DFT results

At the r2SCAN level, a (111) slab of tetragonal TaNb2B2 [P4/mbm] shows a specific surface energy of 3.32 J m⁻².